| crystal | symmetry | case | functional | remark | result |
|---|---|---|---|---|---|
| orthorhombic TiIrO4 | Cmmm | - | DFT-PBE | - | density of states within about 0.4 eV of the Fermi level 0.370 states/eV per atom |
| trigonal Sn3Ge2Si | P3m1 | Bi substituting for Sn (Bi_{Sn}) (next to 3 Ge and 1 Sn), substitution level 1/12 | DFT-PBE | - | density of states within about 0.4 eV of the Fermi level 0.144 states/eV per atom |
| monoclinic SrTaNb2C6 | Cm | - | DFT-PBE | - | density of states within about 0.4 eV of the Fermi level 0.367 states/eV per atom; energy of mixing from SrNb3C6 and SrTa3C6 in the R3m structure -1.157 meV/atom |
| trigonal InAlPSb | P3m1 | Sn substituting for In (Sn_{In}), substitution level 1/9 | DFT (LDA) | doubtful | density of states within about 0.4 eV of the Fermi level 0.171 states/eV per atom |
| trigonal TaW2Mo2N5 | P3m1 | - | DFT-PBE | - | density of states within about 0.4 eV of the Fermi level 0.481 states/eV per atom |
| aluminium | - | In on a lattice site (In_{Al}), 12.5% In doping | DFT-PBE | - | density of states within about 0.4 eV of the Fermi level 0.413 states/eV per atom |
| tetragonal Fe3Co5Pt2 | P4/mmm | - | DFT (r2SCAN) | - | density of states within about 0.4 eV of the Fermi level 0.529 states/eV per atom; spin polarisation near the Fermi level -51.50 %; largest spin moment on one atom 3.066 μB |
| trigonal Si2CGe | P3m1 | - | PBE+D3(BJ) | doubtful | density of states within about 0.4 eV of the Fermi level 0.120 states/eV per atom |
| PdTeSe | P3m1 | P substituting for Se, 11.1% P | DFT (LDA) | - | density of states within about 0.4 eV of the Fermi level 0.431 states/eV per atom |
| rhombohedral CdZnO2 | R-3m | Cl substituting for O (Cl_{O}), 25% Cl doping | DFT (r2SCAN) | - | density of states within about 0.4 eV of the Fermi level 0.075 states/eV per atom |
| trigonal TiTaNb2N4 | P3m1 | Sb substituting for Ta (Sb_{Ta}), substitution level 1/4 | r2SCAN+SOC | - | density of states within about 0.4 eV of the Fermi level 0.305 states/eV per atom |
| hexagonal Nb2WMoS8 | P-6m2 | - | DFT (LDA) | doubtful | density of states within about 0.4 eV of the Fermi level 0.361 states/eV per atom |
| monoclinic VCo4Ni3Si4 | Pm | - | DFT (LDA) | - | density of states within about 0.4 eV of the Fermi level 0.818 states/eV per atom |
| hexagonal MnFe3 | P-6m2 | - | DFT-PBE | - | density of states within about 0.4 eV of the Fermi level 1.291 states/eV per atom |
| rhombohedral Hg2AsI | R3m | Te substituting for I (Te_{I}), substitution level 1/7 | DFT (r2SCAN) | - | density of states within about 0.4 eV of the Fermi level 0.100 states/eV per atom |
| orthorhombic Ti2NbVSi8 | Pmm2 | Ge substituting for Si (Ge_{Si}) (site 1 of 8), 12.5% Ge doping | DFT-PBE | - | density of states within about 0.4 eV of the Fermi level 0.460 states/eV per atom |
| monoclinic TaMoS4 | C2/m | - | r2SCAN+D3(BJ) | - | density of states within about 0.4 eV of the Fermi level 0.434 states/eV per atom |
| Hf4TiC5 | R-3m | B substituting for C (site 3 of 3), 20% B | SCAN | - | density of states within about 0.4 eV of the Fermi level 0.174 states/eV per atom |
| hexagonal Sc6CdIn | P-6m2 | Hg substituting for In (Hg_{In}), substitution level 1/6 | DFT (r2SCAN) | doubtful | density of states within about 0.4 eV of the Fermi level 1.228 states/eV per atom |
| hexagonal TaNbN2 | P-6m2 | neutral antisite Ta on the Nb sublattice (Ta_{Nb}), supercell size: 36 atoms | rev-vdW-DF2 | - | density of states within about 0.4 eV of the Fermi level 0.084 states/eV per atom |
| cubic niobium(II) oxide | Pm-3m | neutral O vacancy (V_{O}), supercell size: 24 atoms | DFT (r2SCAN) | - | density of states within about 0.4 eV of the Fermi level 0.384 states/eV per atom |
| rhombohedral La2AlPt3 | R-3m | - | DFT-PBE | - | density of states within about 0.4 eV of the Fermi level 0.622 states/eV per atom |
| hexagonal NbSnS2 | P6_3/mmc | P substituting for S (P_{S}), substitution level 1/16 | DFT-PBEsol | doubtful | density of states within about 0.4 eV of the Fermi level 0.363 states/eV per atom |
| monoclinic CoPt2NiSi4 | Pm | Ag substituting for Pt (Ag_{Pt}) (next to 2 Co, 2 Pt and 6 Si), +0.5% biaxial strain in the (001) plane (indexed on the ordered cell), 25% Ag doping | SCAN | - | density of states within about 0.4 eV of the Fermi level 0.283 states/eV per atom |